WC run on GaBNP (Pmn2₁) finished: average volume per atom = 11.8 A^3/atom
DFT (r2SCAN) run on ordered Hf₀.₅Ti₀.₅S₂ (Cmmm) finished: average volume per atom = 21.1 A^3/atom